Computed values

the reaction Ir(PF3)3* → Ir(PF3)2* + PF3* on Ir(111)
functional: harmonic transition-state theory on RPBE//rev-vdW-DF2
remark: no saddle, as the path falls straight to the products
log10 k_fwd (s⁻¹) at 200 °C: 10.2
log10 k_fwd (s⁻¹) at 300 °C: 10.6
log10 k_fwd (s⁻¹) at 400 °C: 10.8
log10 of the reverse rate constant in s⁻¹ at 300 °C, per site at unit coverages: 7.1

vacuum-separated ZrO2 (011) slab containing 8 cation planes and constructed from the non-centrosymmetric orthorhombic structure (space group Pca2_1), polar axis along c, 3 O replaced by NH on each surface per 38 Å² cell
functional: r2SCAN on r2SCAN+rVV10 geometries
remark: not checked against measurements; includes the effect of the field from its faces' net charge; it may have no barrier to the lower form; only metastable
area-normalized excess energy ΔE/2A (average of both faces, relative to the crystal and free NH3 and H2O at 0 K): 2.973 J m⁻²
energy measured from bulk monoclinic (P21/c) and reservoirs of free NH3 and H2O at 0 K: 927.7 meV per cation

a 4-atom Re cluster on W(110), lowest form found, unreacted with the surface
functional: r2SCAN+rVV10
remark: this method missed its lab check
energy gain per atom on clustering of isolated adatoms (positive if clustering is favourable): 0.15 eV
energy cost of splitting off one atom as an isolated adatom: 0.43 eV
E/atom above the bulk metal: 0.86 eV
per-atom atomisation energy of the adsorbed cluster into gas-phase atoms, leaving the clean slab: 7.10 eV
energy to split into supported clusters of 2 and 2 atoms: 0.89 eV

aqueous-phase Ge–O bond-breaking reaction between HF and Ge(OH)3-OH, with 3 extra explicit water molecules and 1 M etchant, via an associative route
functional: PBE0-D3(BJ)/SMD//B3LYP-D4
remark: this method missed its lab check; the change with temperature is unreliable
common logarithm of the transition-state theory (TST) rate per bond per second in 1 molar etchant at 80 °C: 5.5

B4 zinc oxide, (Na_Zn + F_O) complex, lowest-energy configuration for each charge state
functional: DD-r2SCAN
remark: not checked against measurements
defect relaxation volume for q = 0: 7.4 Å3
slope of the defect formation energy versus biaxial strain in the (001) plane (tensile positive) for charge state 0: -93 meV/%
dE_f/dε for uniaxial stress ∥ [100] (ε > 0 in tension, q = 0, min. over orientations): -28 meV/%
strain sensitivity of the defect formation energy under [100] uniaxial tensile stress, signed maximum over orientations (q = 0): -21 meV/%

wet-etch reaction in which liquid water breaks the Ge-Ge bond of germanium modeled as a Ge(GeH3)(OH)2-GeH3 cluster, direct mechanism in pure water, no adduct, 3 extra explicit H2O, alternative to the lowest-energy path found
functional: ωB97M-V/C-PCM//B3LYP-D4
remark: this method missed its lab check; ωB97M-V's barriers for Ge and SiGe are far above those from measured etch rates
Gibbs free energy barrier at 25 °C (largest rise from the reactants or any preceding minimum): 140.0 kJ mol⁻¹

the gas-phase ion-pair formation e⁻ + CCl2Br2 → CCl2Br⁺ + Br⁻ + e⁻
functional: ωB97M-V//ωB97X-D3(BJ)
remark: not checked against measurements
thermochemical threshold at 0 K: 6.88 eV

a-InGaZnO4, O atom (bonded to 1 In, 1 Ga and 1 Zn; 3.35 Å from the defect) at an O vacancy holding one H (charge +1; as H on metal; the missing O was bonded to 1 In, 2 Ga and 1 Zn; nearest metals Ga at 1.9 Å, Zn at 2.1 Å, In at 2.3 Å, Ga at 2.5 Å and Ga at 2.9 Å)
functional: DFT-r2SCAN
remark: not checked against measurements; a learned potential made the glass; without the cell's charged background, about 0.2 eV higher per unit of positive charge; with the core hole its sign may differ
O 1s binding energy shift in the initial-state approximation, relative to the O mean in the pristine film: -0.11 eV
O 1s binding energy shift in the initial-state approximation, relative to the same atom without the defect: 0.10 eV

dipolar dissociation (DD) channel e⁻ + FeBr2 → Br⁻ + [FeBr]⁺ + e⁻ (gas phase)
functional: B2GP-PLYP-D3(BJ)//ωB97X-D3(BJ)
remark: not checked against measurements
thermochemical threshold at 0 K: 8.66 eV

Ti(CH3CH(CH3)O)3(NH3) adsorbed on N/Ti-terminated TiN(100)
functional: rev-vdW-DF2
Ti–N bond distance in the adsorbate: 2.29 Å

Co(SiH3)(CO) → Co(SiH3) + CO (gas phase)
functional: r2SCAN-D4//ωB97X-D3(BJ)
remark: not checked against measurements
bond dissociation energy (BDE) at 0 K: 1.72 eV

gaseous SiF2(SMe), name: difluoro(methanethiolato)silicon
functional: PBE0-D3(BJ)//ωB97X-D3(BJ)
remark: not checked against measurements
ionization energy without geometry relaxation: 8.85 eV
adiabatic ionization energy: 7.62 eV
VEA: 1.28 eV
adiabatic electron affinity (AEA): 2.08 eV
anion vertical detachment energy: 2.80 eV

HfO2 (Pca21), vacancy of Hf next to a vacancy of O, charge -1, spin 1/2, on the O site with 3 Hf at a mean 2.10 Å, about C1 symmetry, nucleus: Hf with 8 O at 2.05 to 2.71 Å, 2.71 Å from the atom with the most spin
functional: PBEsol on HSE06 geometries
remark: this charge is never the stable one; the electron may be partly the host's own
atomic spin population (Voronoi partitioning): -0.006 electrons

wz-GaN:Zn,Ta with 33.3% Zn and 16.7% Ta as percentages of all cation sites, relaxed lattice parameters and positions (zero stress), one Ga24Zn16Ta8N48 SQS, no configurational averaging
functional: DFT (LDA)
remark: the same calculation in r2SCAN+rVV10 missed its lab check
ε_∞,⊥: 6.87
high-frequency dielectric constant parallel to the c axis: 7.32

polar Pca2_1 Hf0.5Zr0.5O2(001) slab between the (110) faces of two tungsten electrodes shorted together, 8 cation planes thick, ordered alloy, bcc W strained to fit the film, abrupt single-domain model, polarization counted from cubic fluorite, with Ta in place of all the outermost cations and 1/2 O added for each outermost cation at its top interface, polarized away from the top interface
functional: PBEsol with a finer k-mesh on r2SCAN+rVV10 geometries
remark: the same calculation in HSE06 missed its lab check
electron Schottky barrier height with polarization pointing away from the interface: 1.69 eV
n-type SBH (polarization into the interface): 1.71 eV
hole barrier height for polarization directed away from the interface: 2.40 eV
E_F − E_V at the interface that the polarisation points towards: 2.37 eV

gas-phase ion-pair formation e⁻ + AsMe2(iPr) → AsMe(iPr)⁺ + CH3⁻ + e⁻
functional: r2SCAN-D4//ωB97X-D3(BJ)
remark: not checked against measurements
thermochemical threshold at 0 K: 10.07 eV

beta-silicon nitride, Sb_N defect, lowest-energy configuration for each charge state
functional: DFT-HSE06
remark: not checked against measurements
trace of the relaxation volume tensor for q = -2, E_F at the VBM: 14.3 Å3
defect relaxation volume in charge state -2 at E_F = E_CBM: 9.9 Å3
biaxial strain coefficient of the formation energy ((001) plane, tensile strain positive) in charge state -2, Fermi energy at the valence-band maximum: -188 meV/%
lowest slope of formation energy vs. tensile strain among defect orientations, uniaxial stress along [100], charge -2, Fermi level at the valence band maximum: -153 meV/%
max ∂E_form/∂ε for [100] uniaxial stress, tension positive, maximum taken over orientations, charge state q = -2, ε_F = VBM: 73 meV/%

clean AlN(10-10), C atom (bonded to 3 H and N; C-N 1.50 Å; one of 4 alike) of intact adsorbed SiH(NMe2)3, surface coverage 1.08 nm⁻²
functional: HSE06 ΔSCF on r2SCAN+rVV10 geometries
remark: its lab check passed, but had no case like this; at best metastable, as a reacted form is lower
E_B(C 1s) (adsorbate-free surface E_vac = 0, calibrated to one experimental line): 291.45 eV

gaseous TeS⁺, doublet, cation of: tellurium monosulfide
functional: ωB97X-D3(BJ)
zero-point vibrational energy: 0.037 eV
harmonic vibrational frequency: 601 1/cm

Cu substituting for Sc at the coincidence interface of Al3Sc(111) with Ti-terminated TiN(111), areal solute density 1/0.87 nm⁻², commensurate 1:4 surface cells, θ = 0°, ε(TiN) = -3.4%, -3.4%
functional: DFT-PBEsol
remark: the same calculation in r2SCAN missed its lab check; an idealized interface, with no sites tried inside the TiN; the conductor would break within itself first
change in ideal work of separation per segregant atom, Rice-Wang thermodynamic model, segregant on the TiN fracture surface (negative if embrittling): 1.47 eV

2H-tungsten diselenide, (Vac_Se + N_Se) complex, polytype 2H, measured unit-cell dimensions, charge q = -1
functional: DFT-r2SCAN
remark: the ground state's spin is unsure
net atomic charge from Bader analysis for one Se atom 5.3 Å from the center of the defect: -0.58 e

CH3NCH* → CH3N* + CH* on Si-terminated C54-TiSi2(111)
functional: harmonic transition-state theory on optB88-vdW//rev-vdW-DF2
remark: the same calculation in rev-vdW-DF2 missed its lab check on barriers; the surface itself rearranges
log10 k_fwd (s⁻¹) at 200 °C: 4.6
log10 k_fwd (s⁻¹) at 300 °C: 6.3
log10 k_fwd (s⁻¹) at 400 °C: 7.4
log10 of the reverse rate constant in s⁻¹ at 300 °C, per site at unit coverages: 1.9

ordered InAs0.25P0.75 (P-43m, #215), Cu_i defect, atomically ordered alloy
functional: r2SCAN+rVV10 with HSE06 band edges + a hydrogenic model with r2SCAN's band mass
remark: a lower state may be missing; less sure for a partly filled d or f shell
(+/0) charge transition level above the VBM: 1.14 eV
donor ionization energy (+/0): 0.01 eV

4H-silicon carbide, La_C defect, 2b site, CN = 4 (Si), d_avg = 1.88 Å
functional: DFT-r2SCAN
remark: the spin is unsure
no. of unpaired e⁻ (charge +4): 1
no. of unpaired e⁻ (charge 0): 1
no. of unpaired e⁻ (charge -1): 0.0
local magnetic moment on the La atom in charge state +4, within its PAW sphere: 0.17 μ_B
local magnetic moment on the La atom in charge state 0, within its PAW sphere: 0.04 μ_B